DFT results

formula & space group & case & functional & density of states within about 0.2 eV of the Fermi energy [states/eV per atom] & average v_F [10⁵ m/s] & largest on-site spin moment [μ_B] \\
\hline
YCu & P63/mmc & on the lattice of YPt & DFT (PBEsol) & 1.564 & 2.252 & 0.000 \\